Calculated properties

compound  symmetry  case  functional  net spin moment of the cell [μB]  largest spin moment on one atom [μB]
silver hexafluorotantalate  P4$_{2}$/mcm, no. 132  Ta-site Zr, substituted fraction x = 1/4  HLE16  0.999  0.186